DFT results

Task: estimate the r²SCAN result for the (001) surface of Zn15NbO16 (Cm).
Answer: surface energy σ 0.81 J/m2

Task: estimate the r²SCAN result for the (211) surface of Co2TiGe (Fm-3m).
Answer: WF 3.90 eV

Task: estimate the r²SCAN+DMFT at 600 K with a fixed double counting, paramagnetic result for CoV (Pm-3m) (double counting: fixed, kelvin: 600).
Answer: DMFT gap in the paramagnetic phase 0.0 eV

Task: estimate the r²SCAN result for Ru₆₃Sb (Fmm2).
Answer: G 198 GPa and E-modulus 497 GPa

Q: What does r²SCAN+rVV10 give for CuMg2AlSe4 (Pmn21)?
A: The magnetic moment per atom is 0.00 μB/atom.

Task: estimate the r²SCAN result for the Ti₂Zr (11-22) surface (P6/mmm).
Answer: WF 3.73 eV

Q: What does r²SCAN+rVV10 give for the K₂O₃Se (01-11) surface (P-3)?
A: The surface energy σ is 0.40 J/m2.

Q: What does the study of a defect (r²SCAN+rVV10, against HSE06's band edges) give for Bi at the Te position (Bi_Te) in Cd₂Se₃TeZn₂ (C2)?
A: The defect formation energy E_f (EF at midgap, most favorable chemical potentials) is 1.39 eV and the defect formation energy E_f (most stable site, EF at mid-gap, growth conditions favoring the defect) is 1.39 eV.